crystal  space group  case  functional  remark  result  experiment
CaIn2  P63/mmc  (11-20) surface, 4.9 Å film  DFT (LDA)  doubtful: it includes the strain energy of another functional's geometry  E_surf 1.01 J/m^2  -
(0 1 0)-oriented NbWCN surface  Cm  8.7 Å thick layer  DFT (LDA)  -  density of states N(E) averaged over approximately EF ± 0.2 eV 0.525 states/eV per atom  -
(11-20)-oriented ferroelectric lithium tantalate surface  -  5.1 Å thick layer  WC  -  electron affinity χ 2.37 eV  -
Hg3Zn5S8  Pm  -  PBE+D3(BJ)  -  volume per atom 21.4 Å³ per atom  -
HfSnO4  Pmn21  Bi substituting for Sn, 1 in 4  DFT-PBE  -  energy of substitution 2.54 eV  -
AlBN2  -  film, in (11-20) orientation,, roughly 8 Å in thickness, a {110} face of the cubic parent, outermost aluminum substituted with arsenic  DFT-PBEsol  -  mean nearest-neighbour distance 1.609 Å; thickness t measured between outermost atomic centres 7.749 Å; substituent–host nearest-neighbor distance in the film 1.895 Å  -
InGa3Al2N6  P3m1  nitrogen-site germanium (GeN) (site 3 of 6), 1 out of 18  DFT-PBE  -  a-axis lattice constant 3.250 Å; c-axis lattice parameter 16.41 Å; mean dopant–neighbour distance over the 4 closest atoms 2.427 Å; relative change in volume per atom 3.790 %  -
(1 1 1)-oriented fcc iridium surface  -  11.2 Å thick layer  DFT-PBE  -  density of states N(E) averaged over approximately EF ± 0.2 eV 1.172 states/eV per atom  -
Tl4Al4P4SbAs3  P3m1  -  DFT-PBE  -  calculated bandgap energy 0.00 eV  -
magnesium chloride (MgCl2)  Pmma  freestanding sheet, 2 ML  DFT (LDA)  -  electron affinity χ 3.69 eV  -
1T-HfSe2  P-3m1  -  PBE+D3(BJ)  -  calculated bandgap energy 0.24 eV  band gap = 1.1 eV
Bi3SbTe6  Cm  neutral tellurium vacancy (VTe) (site 2 of 6), 30-atom simulation cell, with respect to the elemental phases  PET-OMat-S+D3(BJ) (machine-learned potential)  -  formation energy 1.96 eV  -